r²SCAN with HSE06 band edges predicts that V_O in Ba₄PtTi₂O₁₀ [Cmce] (site 8f at 0 0.23 0.35, in the growth that favours it most) (remark: further charges may be stable) has a formation energy with Fermi level in mid gap of 2.35 eV.
r²SCAN+rVV10 with HSE06 band edges predicts that Inᵢ in BaIn₂Se₄ [Fddd] (in the growth that favours it most) (remark: further charges may be stable) has a formation energy with Fermi level in mid gap of 0.20 eV.
r²SCAN with HSE06 band edges predicts that C vacancy in 10H-SiC [P3m1] (site 1a at 0 0 0.48, in the growth that favours it most) has a formation energy with Fermi level in mid gap of 3.40 eV.
r²SCAN+rVV10 with HSE06 band edges gives P_Se in CdIn₄P₄Se [R3m] (in the growth that favours it most) a formation energy with Fermi level in mid gap of 0.45 eV.
r²SCAN+rVV10 with HSE06 band edges gives C_As in CuAu-type In₀.₅Ga₀.₅As (in the growth that favours it most) a formation energy with Fermi level in mid gap of 2.15 eV.
r²SCAN+rVV10 with HSE06 band edges predicts that S_Zn in ordered ZnTe₀.₈S₀.₂ [Imm2] (site 2a at 0 0 0, in the growth that favours it most) (remark: further charges may be stable) has a formation energy with Fermi level in mid gap of 2.36 eV.
r²SCAN with HSE06 band edges predicts that Hf on Ca's site in CaHfTi2O7 [P-1] (site 2i at 0.25 0.5 0.5, in the growth that favours it most) (remark: further charges may be stable) has a formation energy with Fermi level in mid gap of -2.49 eV.
r²SCAN with HSE06 band edges predicts that v_O in RbVO(P₂O₇) [P2₁/c] (site 4e at 0.04 0.02 0.9, in the growth that favours it most) (remark: further charges may be stable) has a formation energy with Fermi level in mid gap of 0.13 eV.
r²SCAN with HSE06 band edges gives Mg on Al's site in Ca4Al2Si2O11 [C2] (in the growth that favours it most) (remark: further charges may be stable) a formation energy with Fermi level in mid gap of -0.43 eV.
r²SCAN with HSE06 band edges gives Hᵢ in rocksalt CdS [Fm-3m] (in the growth that favours it most) a formation energy with Fermi level in mid gap of 0.97 eV.
r²SCAN with HSE06 band edges gives V_Al in ordered Ga₀.₅Al₁.₅O₃ [P-1] (site 2i at 0.32 0.08 0.68, in the growth that favours it most) a formation energy with Fermi level in mid gap of 3.83 eV.
r²SCAN with HSE06 band edges gives Sb_Sn in chalcopyrite BeSnP₂ (in the growth that favours it most) a formation energy with Fermi level in mid gap of 1.17 eV.
r²SCAN with HSE06 band edges predicts that Si vacancy in Al2Si2O7 [C2/c] (in the growth that favours it most) (remark: further charges may be stable) has a formation energy with Fermi level in mid gap of 6.52 eV.
r²SCAN with HSE06 band edges predicts that Ca on Sr's site in SrCa3Hf4O12 [Pm] (in the growth that favours it most) has a formation energy with Fermi level in mid gap of -0.05 eV.
r²SCAN+rVV10 with HSE06 band edges gives Si_Al in Sr₂AlGeP [P2₁/m] (in the growth that favours it most) a formation energy with Fermi level in mid gap of 0.52 eV.
r²SCAN with HSE06 band edges gives Ru_C in Si₂(CN₂)N₂ [Aea2] (in equilibrium with the phases into which the crystal would decompose) a formation energy with Fermi level in mid gap of 4.93 eV.